Computed values

| formula | space group | system | method | remark | result |
|---|---|---|---|---|---|
| rhombohedral Sb₂Te₃ | - | Te-site Bi (Bi_Te), on the 6c site with 3 Sb neighbours at a mean 3.00 Å | HSE06 + a hydrogenic model with r²SCAN's band mass | an unsure finite-size correction; spin-orbit coupling matters here, and is left out; this method missed its lab check | (−/0) thermodynamic transition level above the valence band edge 0.00 eV; (−/0) thermodynamic transition level below the conduction band edge 0.47 eV |
| Mg3CdTe4 | P-43m | In on Cd's site, an ordered alloy | DD-RSH-CAM | spin-orbit coupling matters here, and is left out; a charge may not be stable; this method missed its lab check | (0/+) thermodynamic transition level above the valence band edge 2.59 eV; (0/+) thermodynamic transition level below the conduction band edge 0.77 eV; (−/0) thermodynamic transition level above the valence band edge 2.64 eV; (−/0) thermodynamic transition level below the conduction band edge 0.71 eV |
| beta-Ga2O3 | C2/m | S on O's site next to a vacancy of O, in its lowest form at each charge | HSE | the pair may not be bound; its two charges lie on unlike sites or axes; not checked against measurements | (2+/4+) thermodynamic transition level above the valence band edge 1.12 eV; d(E_T − E_V)/dp, +4/+2 level -1 meV/GPa; d(E_C − E_T)/dp, +4/+2 level 47 meV/GPa |
| GaAlSb2 | P-4m2 | Si on Al's site, an ordered alloy | r²SCAN+rVV10 with HSE06 band edges + a hydrogenic model with r²SCAN's band mass | spin-orbit coupling matters here, and is left out; not converged with the cell's size; this method missed its lab check | (0/+) thermodynamic transition level above the valence band edge 1.08 eV; (0/+) thermodynamic transition level below the conduction band edge 0.01 eV |
| alpha-Al₂O₃ | - | C–vacancy complex (C_O–V_O), net spin 1 μB at charge -1 and 0 μB at charge -2, in a metastable form at charge -2 | HISS | this method missed its lab check | (2−/−) thermodynamic transition level above the valence band edge 6.17 eV; (2−/−) thermodynamic transition level below the conduction band edge 3.28 eV |
| YAG (Y₃Al₅O₁₂) | - | interstitial Fe (Feᵢ) | r²SCAN with HSE06 band edges | a lower state may be missing; less sure for a partly filled d or f shell; an unsure finite-size correction; the carriers may be the host's own; a charge may not be stable; the host's gap may be too narrow | (3+/4+) thermodynamic transition level above the valence band edge 0.47 eV; (3+/4+) thermodynamic transition level below the conduction band edge 5.79 eV |
| aluminum nitride (AlN) | - | Mg–Mg complex (Mg_Al–Mg_Al), in its lowest form at each charge | r²SCAN | not checked against measurements | (−/0) thermodynamic transition level above the valence band edge 0.24 eV; d(E_T − E_V)/dp, 0/-1 level 0 meV/GPa; d(E_C − E_T)/dp, 0/-1 level 42 meV/GPa |
| P on N's site beside a vacancy of N in free-standing monolayer h-BN | - | - | rev-vdW-DF2 | such values missed their lab check | (0/+) thermodynamic transition level above the valence band edge 1.02 eV; (+1/0) transition level referenced to vacuum -4.96 eV; (−/0) thermodynamic transition level above the valence band edge 3.07 eV; (0/-1) transition level referenced to vacuum -2.90 eV |
| rutile MgF₂ | P4₂/mnm | interstitial Ru (Ruᵢ) | G₀W₀@r²SCAN + r²SCAN relaxation energies | a lower state may be missing; less sure for a partly filled d or f shell; an unsure finite-size correction; the host's gap may be too narrow; not converged with the cell's size; not checked against measurements | (2+/3+) thermodynamic transition level above the valence band edge 4.82 eV; (+/2+) thermodynamic transition level above the valence band edge 6.48 eV |
| zincblende ZnS | F4̄3m | S-site Sn (Sn_S) | r²SCAN with HSE06 band edges | an unsure finite-size correction; the host's gap may be too narrow | (2+/4+) thermodynamic transition level above the valence band edge 0.51 eV; (2+/4+) thermodynamic transition level below the conduction band edge 2.87 eV |
| Cl adatom on free-standing monolayer SnO | - | - | r²SCAN+rVV10+SOC | one charge is never the lowest in HSE06 (negative U); such values missed their lab check | (0/+) thermodynamic transition level above the valence band edge 1.41 eV; (0/+) thermodynamic transition level below the conduction band edge 2.00 eV; (+1/0) transition level referenced to vacuum -4.45 eV; (−/0) thermodynamic transition level above the valence band edge 1.08 eV; (−/0) thermodynamic transition level below the conduction band edge 2.33 eV; (0/-1) transition level referenced to vacuum -4.78 eV |
| diamond cubic Si | Fd-3m | C on Si's site next to Te on Si's site, in its lowest form at each charge | r²SCAN | - | (0/+) thermodynamic transition level above the valence band edge 0.27 eV; d(E_T − E_V)/dp, +1/0 level -11 meV/GPa; d(E_C − E_T)/dp, +1/0 level -7 meV/GPa |